First-principles data

crystal & system & theory & remark & segregation energy from its most stable site in bulk Ru (negative if bound) (mean per solute atom) [eV] \\
\hline
C at the asymmetric 22° grain boundary (10 -9 -1 7)/(5 -11 6 7) in hcp Ru & lowest arrangement found, 6.75 solute atoms per nm² & PBEsol & not checked against measurements & -1.37 \\